{"compound": "free-standing α-PbO₂-type (Pbcn) TiO₂(110) slab with 6 cation layers", "system": "4.5 x 5.5 x 4.9 Å reference cell for hkl, uncovered surfaces", "method": "r2SCAN+rVV10", "remark": "not checked against measurements; these methods wrongly put other TiO2 phases below rutile", "E − E_bulk(rutile, P42/mnm) [meV per cation]": 228.3, "total energy of the uncleaved crystal relative to that of bulk rutile (space group P42/mnm) [meV per cation]": -26.6}